Computed values

MACE-MPA-0 (machine-learned potential) gives Mg<sub>2</sub>ScNi<sub>9</sub> (R-3m, No. 166) an atomic volume of 13.0 A^3/atom.

MACE-MPA-0+D3(BJ) (machine-learned potential) predicts that Hf<sub>4</sub>ZrTiS<sub>2</sub>Se<sub>10</sub> (P1, No. 1) (+3% biaxial strain in the (001) plane) has an atomic volume of 24.3 A^3/atom.

PBEsol gives Mg<sub>2</sub>Be<sub>4</sub>Se<sub>3</sub>Te<sub>3</sub> (P3m1, No. 156) an atomic volume of 22.6 A^3/atom.

PBEsol gives Co<sub>6</sub>BGa<sub>2</sub> (P-62m, No. 189) (spins ferromagnetic) an atomic volume of 10.6 A^3/atom.

SevenNet-l3i5 (machine-learned potential) gives Nb<sub>2</sub>TiCrN<sub>4</sub> (Imma, No. 74) an atomic volume of 10.1 A^3/atom.

BEEF-vdW gives Hf<sub>3</sub>Sn (Cmcm, No. 63) an atomic volume of 21.8 A^3/atom.

SCAN predicts that LuBi (Pm-3m) has an atomic volume of 26.9 A^3/atom.

PBEsol gives Ni<sub>2</sub>AuCuN (P4/mmm, No. 123) an atomic volume of 11.0 A^3/atom.

PET-MAD-S 1.6 (machine-learned potential) gives GeBi<sub>2</sub>Se<sub>2</sub>Te<sub>2</sub> (R-3m, No. 166) (at 4 GPa) an atomic volume of 26.6 A^3/atom.

EAM (force field) gives Co<sub>2</sub>Pd<sub>2</sub>Pt (I4mm, No. 107) an atomic volume of 13.3 A^3/atom.

OFR2 gives In<sub>3</sub>Ga<sub>4</sub>AlAs<sub>8</sub> (Pm, No. 6) (-1% biaxial strain in the (010) plane) an atomic volume of 24.2 A^3/atom.

EAM (force field) gives TaTiCo3Cu (R3m) an atomic volume of 13.1 A^3/atom.